Calculated properties

We ran r2SCAN+rVV10 on F₈InNb (space group #89) and found that its calculated smallest direct band-gap energy Eg,dir is 4.02 eV.